DFT results

C12H12ClNO2S3 (P-1) by r²SCAN+rVV10 => average C Bader charge 0.08 e, average H Bader charge 0.12 e, average O Bader charge -1.28 e, average N Bader charge -1.33 e, average S Bader charge 0.59 e, average Cl Bader charge -0.25 e
Rh$_6$LaSi$_3$Sb (No. 187) by r²SCAN => average La Bader charge 1.59 e, average Rh Bader charge -0.62 e, average Si Bader charge 0.50 e, average Sb Bader charge 0.66 e
Co$_3$Zr$_2$Ge$_4$ (No. 64) by r²SCAN => average Zr Bader charge 1.55 e, average Co Bader charge -0.37 e, average Ge Bader charge -0.50 e
InMg (No. 8) by r²SCAN => average Mg Bader charge 1.36 e, average In Bader charge -1.36 e